Simulation summary

According to HSE06, a Re dopant on a Zn site (ReZn) in Ag2O4SiZn (Pc, #7) (1 in 4) (remark: doubtful: two programs disagree under PBEsol) has a substitution energy of 3.86 eV.
At the PBEsol level, a Ni dopant on a Cr site (Ni(Cr)) in CrV5W2 (I4/mmm, #139) (1 in 4) shows a substitution energy of -0.28 eV.
According to r²SCAN, Bi substituting for Sb in TiV5Sb2 (P-4m2) (1 in 8) has a substitution energy of 1.41 eV.
According to PET-OMat-S (machine-learned potential), Fe substituting for Co in CoAl5 (I4/mcm) (1 in 4) has a substitution energy of 0.46 eV.
At the HSE06 level, a Mo dopant on a Pd site (MoPd) in B2 AlPd (Pm-3m, #221) (1 in 16) (remark: doubtful) shows a substitution energy of 1.88 eV.
At the BEEF-vdW level, Zr substituting for Nb in KNbO3 (Fd-3m) (1 in 8) (remark: doubtful: it includes the strain energy of another functional's geometry) shows a substitution energy of 0.50 eV.
According to r2SCAN+SOC, a Te dopant on a P site (TeP) (site 5 of 8) in ordered In0.625Ga0.375P (Cm, #8) (1 in 24) (remark: doubtful: it includes the strain energy of another functional's geometry) has a substitution energy of 1.11 eV.
According to HSE06+D3(BJ), a P dopant on a S site (PS) (site 2 of 4) in Hf4S4SeTe3 (P3m1, #156) (1 in 12) has a substitution energy of 2.53 eV.
At the PET-MAD-S 1.6+D3(BJ) (machine-learned potential) level, a Te dopant on a Se site (TeSe) (site 2 of 2) in Ga5InS4Se2 (Cm, #8) (1 in 6) shows a substitution energy of 0.70 eV.
According to LDA, W substituting for Zr in ZrSi2 (C2/c) (1 in 10) (remark: doubtful: it includes the strain energy of another functional's geometry) has a substitution energy of 2.68 eV.
At the HSE06 level, Ta substituting for V in scheelite-type ScVO4 (I41/a) (1 in 8) (remark: doubtful: it includes the strain energy of another functional's geometry) shows a substitution energy of -1.58 eV.
At the OFR2 level, a Fe dopant on a Mn site (FeMn) in Mn2W (Fd-3m, #227) (1 in 16) (remark: doubtful: it includes the strain energy of another functional's geometry) shows a substitution energy of 0.14 eV.